We ran DFT-r2SCAN on the fcc Ir(111) / 6 atomic planes of Ta-terminated anti-CdI2-type Ta2N(0001) / fcc Ir(111) junction (bottom-up layer order, 9:7:9 surface meshes in the common cell, largest strain 0.2%, in-plane misorientation of close-packed rows 19° between layers 1 and 2 and 19° between layers 2 and 3, crystal axes of the two leads aligned) (remark: an idealized interface) and found that its interlayer gap between the Ta2N and the upper Ir is 2.24 Å, its smallest nitrogen-iridium distance between the Ta2N and the upper Ir is 3.59 Å and its smallest tantalum-iridium distance between the Ta2N and the upper Ir is 2.46 Å.

We ran DFT-r2SCAN on the Al-terminated θ-CuAl2(110) / 4 atomic planes of W2N (fcc metal with ordered N in half of its octahedral holes)(001) / Al-terminated θ-CuAl2(110) junction (lowest layer named first, shared in-plane supercell holding 5:6:5 surface cells, peak strain 3.7%, angle between close-packed rows across the lower interface 16°, across the upper 16°) (remark: an idealized interface; a lower structure may exist) and found that its interplanar spacing across the interface between the lower CuAl2 and the W2N is 1.88 Å, its nearest-neighbor Al-N distance (shortest) across the lower W2N/CuAl2 interface is 2.06 Å, its nearest-neighbor Al-W distance (shortest) across the lower W2N/CuAl2 interface is 2.56 Å, its nearest-neighbor Cu-N distance (shortest) across the lower W2N/CuAl2 interface is 2.93 Å and its nearest-neighbor Cu-W distance (shortest) across the lower W2N/CuAl2 interface is 2.54 Å.

When the fcc Rh(111)/Os2Al3-type Ru2Al3(110) interface (bottom-to-top order, 15:3 surface-cell match, maximum strain 1.5%, 25° twist between close-packed rows of successive crystals) is calculated with DFT-r2SCAN (remark: an idealized interface), the Rh–Ru2Al3 interlayer spacing (Rh bottom, Ru2Al3 top) is 2.23 Å, the minimum Rh–Al distance across the lower Rh/upper Ru2Al3 interface is 2.36 Å and the minimum Rh–Ru distance across the lower Rh/upper Ru2Al3 interface is 2.43 Å.

We ran DFT-r2SCAN on the fcc Ir(111) / Mo-terminated A15 Mo3Si(001) junction (listed from the bottom up, matched at 15:4 surface cells, strained by up to 1.1%, each crystal's close-packed rows turned from the last one's by 14°) (remark: an idealized interface) and found that its Ir–Mo3Si interlayer spacing (Ir bottom, Mo3Si top) is 0.14 Å, its minimum Ir–Si distance across the lower Ir/upper Mo3Si interface is 2.32 Å and its minimum Ir–Mo distance across the lower Ir/upper Mo3Si interface is 2.51 Å.

We ran DFT-r2SCAN on the fcc Cu(111) / 11 atomic planes of Ta-terminated WC-type TaN(0001) / fcc Cu(111) junction (bottom-up layer order, 4:3:4 surface meshes in the common cell, largest strain 0.4%, in-plane misorientation of close-packed rows 30° between layers 1 and 2 and 30° between layers 2 and 3, crystal axes of the two leads aligned) (remark: an idealized interface) and found that its interlayer gap between the TaN and the upper Cu is 2.30 Å, its smallest nitrogen-copper distance between the TaN and the upper Cu is 3.83 Å and its smallest tantalum-copper distance between the TaN and the upper Cu is 2.54 Å.

We ran DFT-r2SCAN on the bcc Mo(110) / 4 atomic planes of CsCl-type RuAl(110) / bcc Mo(110) junction (listed from the bottom up, matched at 4:2:4 surface cells, strained by up to 2.8%, close-packed rows parallel) (remark: an idealized interface) and found that its interlayer gap between the RuAl and the upper Mo is 2.20 Å, its smallest aluminum-molybdenum distance between the RuAl and the upper Mo is 2.77 Å and its smallest ruthenium-molybdenum distance between the RuAl and the upper Mo is 2.59 Å.

When the hcp Ru(0001) / 2 atomic planes of hcp Ti(0001) / hcp Ru(0001) junction (lowest layer named first, shared in-plane supercell holding 16:13:16 surface cells, peak strain 1.5%, angle between close-packed rows across the lower interface 14°, across the upper 14°) is calculated with DFT-r2SCAN (remark: an idealized interface; a layer is distorted or partly rebuilt), the d_interlayer (Ti/top Ru) is 2.15 Å and the shortest Ti–Ru bond length at the upper Ti/Ru interface is 2.31 Å.

We ran DFT-r2SCAN on the hcp Ru(0001) / 11 atomic planes of Ta-terminated WC-type TaN(0001) / hcp Ru(0001) junction (listed from the bottom up, matched at 16:13:16 surface cells, strained by up to 1.4%, each crystal's close-packed rows turned from the last one's by 14° then 14°) (remark: an idealized interface) and found that its interlayer gap between the TaN and the upper Ru is 2.30 Å, its smallest nitrogen-ruthenium distance between the TaN and the upper Ru is 3.76 Å and its smallest tantalum-ruthenium distance between the TaN and the upper Ru is 2.50 Å.

We ran DFT-r2SCAN on the L12 Al3Sc(111) / 7 atomic planes of N-terminated rock-salt TaN(111) / L12 Al3Sc(111) junction (bottom-up layer order, 4:13:4 surface meshes in the common cell, largest strain 2.1%, in-plane misorientation of close-packed rows 14° between layers 1 and 2 and 14° between layers 2 and 3, crystal axes of the two leads aligned) (remark: an idealized interface) and found that its interplanar spacing across the interface between the lower Al3Sc and the TaN is 1.50 Å, its nearest-neighbor Al-N distance (shortest) across the lower TaN/Al3Sc interface is 1.83 Å, its nearest-neighbor Al-Ta distance (shortest) across the lower TaN/Al3Sc interface is 2.90 Å, its nearest-neighbor Sc-N distance (shortest) across the lower TaN/Al3Sc interface is 2.13 Å and its nearest-neighbor Sc-Ta distance (shortest) across the lower TaN/Al3Sc interface is 2.98 Å.

When the fcc Ir(111) / 4 atomic planes of Mo2N (fcc metal with ordered N in half of its octahedral holes)(001) / fcc Ir(111) junction (bottom-up layer order, 17:6:17 surface meshes in the common cell, largest strain 2.1%, in-plane misorientation of close-packed rows 4° between layers 1 and 2 and 4° between layers 2 and 3, crystal axes of the two leads aligned) is calculated with DFT-r2SCAN (remark: an idealized interface; a layer is distorted or partly rebuilt; a lower structure may exist), the interlayer gap between the Mo2N and the upper Ir is 2.38 Å, the smallest nitrogen-iridium distance between the Mo2N and the upper Ir is 2.81 Å and the smallest molybdenum-iridium distance between the Mo2N and the upper Ir is 2.46 Å.

When the bcc Mo(110) / 4 atomic planes of bcc W(110) / bcc Mo(110) junction (listed from the bottom up, strained by up to 0.4%, close-packed rows parallel) is calculated with DFT-r2SCAN (remark: an idealized interface), the d_interlayer (bottom Mo/W) is 2.24 Å and the Mo–W distance of closest approach between the W interlayer and the Mo beneath it is 2.74 Å.

We ran DFT-r2SCAN on the C49 ZrSi2(001) / 7 atomic planes of N-terminated rock-salt TiN(111) / C49 ZrSi2(001) junction (listed from the bottom up, matched at 4:15:4 surface cells, strained by up to 3.8%, each crystal's close-packed rows turned from the last one's by 5° then 5°) (remark: an idealized interface; a lower structure may exist) and found that its TiN/ZrSi2 interfacial spacing (ZrSi2 on top) is 1.34 Å, its minimum N-Si distance at the interface between the TiN and the upper ZrSi2 is 1.78 Å, its minimum N-Zr distance at the interface between the TiN and the upper ZrSi2 is 2.15 Å, its minimum Ti-Si distance at the interface between the TiN and the upper ZrSi2 is 2.69 Å and its minimum Ti-Zr distance at the interface between the TiN and the upper ZrSi2 is 3.02 Å.

We ran DFT-r2SCAN on the Ta-terminated rock-salt TaN(111) / fcc Al(111) junction (listed from the bottom up, matched at 13:16 surface cells, strained by up to 0.4%, each crystal's close-packed rows turned from the last one's by 14°) (remark: an idealized interface) and found that its interlayer spacing (between the lower TaN and the upper Al) is 2.32 Å, its smallest nearest-neighbour N–Al separation between the lower TaN and upper aluminum crystals is 3.55 Å and its smallest nearest-neighbour Ta–Al separation between the lower TaN and upper aluminum crystals is 2.64 Å.

When the N-terminated rock-salt TaN(111) / Al-terminated θ-CuAl2(110) junction (bottom-to-top order, 7:3 surface-cell match, maximum strain 1.6%, 17° twist between close-packed rows of successive crystals) is calculated with DFT-r2SCAN (remark: an idealized interface), the interlayer spacing (between the lower TaN and the upper CuAl2) is 1.69 Å, the minimum distance between N in the bottom TaN layer and Al in the top CuAl2 layer is 1.88 Å, the minimum distance between N in the bottom TaN layer and Cu in the top CuAl2 layer is 2.09 Å, the minimum distance between Ta in the bottom TaN layer and Al in the top CuAl2 layer is 2.91 Å and the minimum distance between Ta in the bottom TaN layer and Cu in the top CuAl2 layer is 3.35 Å.

We ran DFT-r2SCAN on the BCC W(110) to Os2Al3-type Ru2Al3(110) contact (bottom-to-top order, 13:3 surface-cell match, maximum strain 2%, 1° twist between close-packed rows of successive crystals) (remark: an idealized interface) and found that its W–Ru2Al3 interlayer spacing (W bottom, Ru2Al3 top) is 2.31 Å, its minimum W–Al distance across the lower W/upper Ru2Al3 interface is 2.67 Å and its minimum W–Ru distance across the lower W/upper Ru2Al3 interface is 2.57 Å.

When the hcp Ru(0001) / C40 VSi2(0001) junction (bottom-to-top order, commensurate at 3:1 surface unit cells, ≤1.7% strain, close-packed directions aligned) is calculated with DFT-r2SCAN (remark: an idealized interface), the Ru–VSi2 interlayer spacing (Ru bottom, VSi2 top) is 2.09 Å, the minimum Ru–Si distance across the lower Ru/upper VSi2 interface is 2.35 Å and the minimum Ru–V distance across the lower Ru/upper VSi2 interface is 2.59 Å.

When the Ti(0001) (A3)/Al(111) (A1) heterojunction (lowest layer listed first, strain within 2%, close-packed rows parallel) is calculated with DFT-r2SCAN (remark: an idealized interface), the out-of-plane layer separation Δz across the Al-on-Ti interface is 2.28 Å and the minimum Ti–Al separation between the underlying Ti and the overlying Al is 2.82 Å.

When the fcc Cu(111) / Al-terminated Cmmm Al2Ti(001) junction (bottom-to-top order, 18:4 surface-cell match, maximum strain 2.5%, 2° twist between close-packed rows of successive crystals) is calculated with DFT-r2SCAN (remark: an idealized interface), the Cu–Al2Ti interlayer spacing (Cu bottom, Al2Ti top) is 2.13 Å, the minimum Cu–Al distance across the lower Cu/upper Al2Ti interface is 2.37 Å and the minimum Cu–Ti distance across the lower Cu/upper Al2Ti interface is 3.77 Å.

When the N-terminated rock-salt TaN(111) / CsCl-type NiAl(110) junction (listed from the bottom up, matched at 11:8 surface cells, strained by up to 1.8%, each crystal's close-packed rows turned from the last one's by 8°) is calculated with DFT-r2SCAN (remark: an idealized interface), the interlayer spacing (between the lower TaN and the upper NiAl) is 1.74 Å, the minimum distance between N in the bottom TaN layer and Al in the top NiAl layer is 1.87 Å, the minimum distance between N in the bottom TaN layer and Ni in the top NiAl layer is 1.93 Å, the minimum distance between Ta in the bottom TaN layer and Al in the top NiAl layer is 2.97 Å and the minimum distance between Ta in the bottom TaN layer and Ni in the top NiAl layer is 2.44 Å.

We ran DFT-r2SCAN on the CsCl-type RhAl(110) / 7 atomic planes of N-terminated rock-salt TiN(111) / CsCl-type RhAl(110) junction (listed from the bottom up, matched at 6:10:6 surface cells, strained by up to 1.7%, each crystal's close-packed rows turned from the last one's by 19° then 19°) (remark: an idealized interface) and found that its interplanar spacing across the interface between the lower RhAl and the TiN is 1.74 Å, its nearest-neighbor Al-N distance (shortest) across the lower TiN/RhAl interface is 1.88 Å, its nearest-neighbor Al-Ti distance (shortest) across the lower TiN/RhAl interface is 2.79 Å, its nearest-neighbor Rh-N distance (shortest) across the lower TiN/RhAl interface is 2.06 Å and its nearest-neighbor Rh-Ti distance (shortest) across the lower TiN/RhAl interface is 2.91 Å.

We ran DFT-r2SCAN on the stack of fcc copper (111) topped by C40-phase VSi2 (0001) (bottom-to-top order, commensurate at 3:1 surface unit cells, ≤1.7% strain, close-packed directions aligned) (remark: an idealized interface) and found that its Cu–VSi2 interlayer spacing (Cu bottom, VSi2 top) is 2.07 Å, its minimum Cu–Si distance across the lower Cu/upper VSi2 interface is 2.45 Å and its minimum Cu–V distance across the lower Cu/upper VSi2 interface is 2.62 Å.

We ran DFT-r2SCAN on the bcc Mo(110) / D022 Al3Hf(112) junction (bottom-to-top order, commensurate at 12:3 surface unit cells, ≤0.8% strain, close-packed directions aligned) (remark: an idealized interface) and found that its Mo–Al3Hf interlayer spacing (Mo bottom, Al3Hf top) is 2.27 Å, its minimum Mo–Al distance across the lower Mo/upper Al3Hf interface is 2.62 Å and its minimum Mo–Hf distance across the lower Mo/upper Al3Hf interface is 2.74 Å.

We ran DFT-r2SCAN on the BCC Mo(110) to CsCl-type RuSi(110) contact (bottom-to-top order, 11:6 surface-cell match, maximum strain 1.8%, 9° twist between close-packed rows of successive crystals) (remark: an idealized interface) and found that its Mo–RuSi interlayer spacing (Mo bottom, RuSi top) is 2.31 Å, its minimum Mo–Si distance across the lower Mo/upper RuSi interface is 2.47 Å and its minimum Mo–Ru distance across the lower Mo/upper RuSi interface is 2.57 Å.

We ran DFT-r2SCAN on the L10 TiAl(101) / 7 atomic planes of Ta-terminated rock-salt TaN(111) / L10 TiAl(101) junction (listed from the bottom up, matched at 8:13:8 surface cells, strained by up to 1.2%, each crystal's close-packed rows turned from the last one's by 14° then 14°, the two leads aligned) (remark: an idealized interface; a lower electronic state may exist) and found that its TaN/TiAl interfacial spacing (TiAl on top) is 2.38 Å, its minimum N-Al distance at the interface between the TaN and the upper TiAl is 3.63 Å, its minimum N-Ti distance at the interface between the TaN and the upper TiAl is 3.62 Å, its minimum Ta-Al distance at the interface between the TaN and the upper TiAl is 2.62 Å and its minimum Ta-Ti distance at the interface between the TaN and the upper TiAl is 2.65 Å.